- rhombohedral ordered Zr₀.₅Ti₀.₅N (R3̄m), neutral v(Zr), 32-atom cell: GGA-PBEsol mean outward shift of the defect site's first shell of neighbours 0.057 Å, largest shift of a host atom 0.094 Å
- CaMgO4 (P21/c): MACE-MPA-0+D3(BJ) (machine-learned potential) shear modulus (Hill average) 40.91 GPa, Young's modulus (Hill average) 109.7 GPa